{"compound": "TiNbRu2", "space_group": "P4/mmm", "system": "+1.2% shear strain between [100] and [001]", "method": "DFT-PBEsol", "softest optical mode frequency at q = 0 (negative if unstable) [cm^-1]": 113.0}
{"compound": "CsYHgF₆", "space_group": "P312, #149", "system": "+1% uniaxial strain along [0001]", "method": "DFT (LDA)", "theoretical minimum direct energy gap [eV]": 3.447}